First-principles data

Q: What does HSE06 give for a (110)-oriented slab of Fe2MnNi2Pd (around 7 Å in thickness, indices relative to the ordered structure's axes, outermost Mn exchanged for Pt)?
A: The net magnetic moment μ is 1.77 μB per atom.

Q: What does N12 give for La6IrRhO14 in C2/m?
A: The net magnetic moment μ is 0.01 μB per atom.

Q: What does HSE06 give for the (100) facet of Bi2CuU in P4/nmm (film thickness 6.8 Å) (remark: not the ground state)?
A: The net magnetic moment μ is 0.69 μB per atom.

Task: estimate the PBEsol result for the (001) facet of CrRh2 in I41/amd (film thickness 22.6 Å).
Answer: net magnetic moment μ 0.50 μB per atom

Task: estimate the PBEsol result for the (100) facet of Fe3Ni2Pt in Cmmm (film thickness 5.4 Å).
Answer: net magnetic moment μ 1.74 μB per atom

Q: What does PBEsol give for the (001) surface of Cr6Rh5Pt in Immm (5.6 Å film) (remark: doubtful: the cells may be in different spin or electronic states, so their differences needn't come from the stated change)?
A: The net magnetic moment μ is 0.53 μB per atom.

Q: What does PBEsol give for MnFe7B8 in Cm?
A: The net magnetic moment μ is 0.61 μB per atom.

Q: What does r²SCAN give for Co4Fe3 in Fmmm?
A: The net magnetic moment μ is 2.20 μB per atom.

Q: What does TM give for a nanosheet of Se4VZr in P2/m (2-layer stack)?
A: The net magnetic moment μ is 0.18 μB per atom.

Task: estimate the r²SCAN result for Ge6MnNi4 in I-42m.
Answer: net magnetic moment μ 0.40 μB per atom

Q: What does HISS give for a nanosheet of Br4CrLi in P2/m (1L nanosheet)?
A: The net magnetic moment μ is 0.50 μB per atom.

Q: What does r²SCAN give for Al2AuCo2IrMn2 in P-4m2?
A: The net magnetic moment μ is 1.25 μB per atom.

Q: What does HSE06 give for a sheet of MnTeMoO6 in P21212 (1 layer) (remark: not the ground state)?
A: The net magnetic moment μ is 0.56 μB per atom.

Q: What does r²SCAN give for a (010) film of Ir2MnTe6 (about 8 Å thick (on the ordered crystal's own axes), with Nb for the outermost Ir)?
A: The net magnetic moment μ is 0.47 μB per atom.

Q: What does WC give for the (001) surface of Hf2CrN3 in Immm (9.2 Å film)?
A: The net magnetic moment μ is 0.42 μB per atom.

Q: What does PBEsol give for the (001) facet of NaO6Pb2Ru in P21/c (film thickness 16.1 Å)?
A: The net magnetic moment μ is 0.10 μB per atom.

Q: What does mBEEF give for NaO2Pr in I41/amd?
A: The net magnetic moment μ is 0.50 μB per atom.

Q: What does r2SCAN+rVV10 give for F2NiPt in R-3m?
A: The net magnetic moment μ is 0.62 μB per atom.

Task: estimate the MS0 result for a sheet of RhMnSe4 in P2/m (1 layer).
Answer: net magnetic moment μ 0.46 μB per atom

Q: What does PBEsol give for the (10-11) surface of Fe3SnGe in R-3m (17.0 Å film)?
A: The net magnetic moment μ is 1.10 μB per atom.

Task: estimate the PBEsol result for the (110) facet of Co2FeNi2 in I4mm (film thickness 7.0 Å).
Answer: net magnetic moment μ 1.47 μB per atom

Task: estimate the r²SCAN result for the (100) facet of NpOs2Si2 in I4/mmm (film thickness 6.2 Å) (remark: doubtful: the cell isn't fully relaxed).
Answer: net magnetic moment μ 0.81 μB per atom

Task: estimate the LDA result for the (10-10) facet of Co3Fe2Ga in P-3m1 (film thickness 10.3 Å).
Answer: net magnetic moment μ 1.58 μB per atom

Task: estimate the LDA result for a (001) film of RuIr3Co (about 10 Å thick (on the ordered crystal's own axes), with Ni for the outermost Ir).
Answer: net magnetic moment μ 0.20 μB per atom